Simulation summary

N on O's site next to Ti on Hf's site in HfO2 (Pca21) (in its lowest form at each charge) was studied in r2SCAN (remark: not checked against measurements), where its Ω_rel for q = +3 with E_F at the valence-band maximum equals 1.4 Å3, its trace of the relaxation volume tensor for q = +3, E_F at the CBM equals 6.7 Å3, its linear strain dependence of the formation energy under in-plane biaxial tension on (001), defect charge +3, Fermi level pinned at the valence band edge equals -15 meV/% and its strain sensitivity of the charged-state formation energy at the VBM, q = +3, uniaxial tensile stress along [100], signed per unit tensile strain equals -19 meV/%.

Within DD-r²SCAN, interstitial O in diamond cubic Si (Fd-3m) (in the lowest form on its migration path) (remark: the same calculation in r2SCAN missed its lab check) is found to have a V_rel (q = 0) of 12.4 Å3.

Within HSE06, a Cd-for-In substitution in bixbyite indium sesquioxide (ground-state structure at each charge state q) (remark: not checked against measurements) is found to have an Ω_rel for q = -1 with E_F at the valence-band maximum of 4.3 Å3, a trace of the relaxation volume tensor for q = -1, E_F at the CBM of -1.6 Å3, a biaxial strain coefficient of the defect formation energy ((001) plane, tensile positive), lowest value over all orientations, charge state -1, Fermi energy at the valence-band edge of -50 meV/%, an upper bound over defect orientations of the formation energy change per unit tensile biaxial strain in the (001) plane, charge -1, Fermi level at VBM of -41 meV/%, a minimum ∂E_form/∂ε over orientations, uniaxial tension along [110] with lateral relaxation, charge state -1, Fermi level at E_v of -23 meV/% and a max ∂E_form/∂ε for [110] uniaxial stress, tension positive, maximum taken over orientations, charge state q = -1, ε_F = VBM of -5 meV/%.

Within r2SCAN, P on Si's site in CoSi (P213) is found to have a ΔV_rel, 216-site supercell of -0.6 Å3, a shortest defect–Co distance of 2.25 Å and a Bader charge on the P point-defect atom of -0.39 e.